Computed values

compound; symmetry; system; method; lowest optical phonon at the zone centre (negative if imaginary) [cm⁻¹]
CaZnO2; R-3m; -; DFT (PBEsol); 88.71
Sc2Y2AlN5; R3m; -; MACE-MPA-0 (machine-learned potential); 99.55
PtNiAl3; P3m1; -; PET-OMat-S (machine-learned potential); 142.1
MgPt2; Fd-3m; -; DFT (PBE); -44.75
zinc blende CdTe; F-43m; under biaxial strain of +2% in the (111) plane, other dimensions fixed; DFT (PBE); 120.3
Pd3Cu; Pmmm; -; DFT (PBEsol); 91.15
TlGaOSe; Pmm2; -; MACE-MPA-0 (machine-learned potential); 36.03
NaO4I; I41/a; uniaxially strained by +2.4% along [110]; DFT-LDA; 95.31
WMoO6; Amm2; -2% biaxial strain parallel to (001); r2SCAN meta-GGA; 77.51
InAlSb2; P-4m2; under 8 GPa; DFT-LDA; 18.10
TiSiO4; Cmmm; under biaxial strain of +1.6% in the (010) plane, other dimensions fixed; DFT (PBE); -135.3
SnGe3Te4; C2/m; -; DFT-LDA; -77.60
α′-Ag3In; Pm-3m; -; DFT-LDA; 106.7
hexagonal MgB2; -; uniaxially strained by +4.5% along [1-100]; r2SCAN meta-GGA; 315.1
SiGe; P3m1; +3.6% biaxial strain in the (0001) plane, other dimensions held; PET-OMAD-S (machine-learned potential); 65.00
GeSiO4; P21; -0.5% biaxial strain parallel to (001); DFT (PBEsol); 63.34